Simulation summary

Q: What does r²SCAN+SOC give for a neutral vacant platinum site (site 5 of 5) in MgHfPt₁₄ (P4/mmm) (32-atom cell)?
A: The average DOS within approximately ±0.4 eV of the Fermi level is 0.933 states/eV per atom.

Q: What does vdW-DF give for the (110) surface of LaInPo₂ (Amm2) (9.7 Å film)?
A: The CBM depth below vacuum is 3.34 eV.

Q: What does sX-LDA give for a sheet of PbZnTe2 (R3m) (3 layers) (remark: doubtful)?
A: The ionization potential (IP) is 5.59 eV.

Q: What does PBEsol+DMFT give for Sr₂CrTaO₆ (I4/m) (remark: not the ground state)?
A: The largest persistent d-electron local moment in the paramagnet is 2.886 μ_B and the instantaneous d-shell moment (maximum over sites) is 3.038 μ_B.

Q: What does LDA give for a 2D sheet of BiRhBr₆ (C2) (2 layers)?
A: The cleavage energy Ecl is 0.18 J m⁻².

Task: estimate the PBEsol result for the (100) surface of Np₂Pd₂In (P4/mbm) (3.8 Å film) (remark: not the ground state; doubtful).
Answer: average DOS within approximately ±0.2 eV of the Fermi level 3.372 states/eV per atom

Q: What does r²SCAN give for Ca₆PdBi₂ (P6̄2m)?
A: The volume is 31.1 Å3/atom.

Q: What does HSE06 give for a neutral Ir interstitial in Y2IrNi3As4 (P-4m2) (30-atom cell, from the pure elements) (remark: doubtful: it includes the strain energy of another functional's geometry)?
A: The energy of formation is 1.57 eV.